Calculated properties

Compound, Symmetry, Functional, Remark, Energy relative to the composition-weighted average of W2S3Se and Re2S3Se in their P3m1 forms [meV atom⁻¹]
trigonal ReW3S6Se2, P3m1, SevenNet-0 (machine-learned potential), doubtful: it includes the strain energy of another functional's geometry, 6.775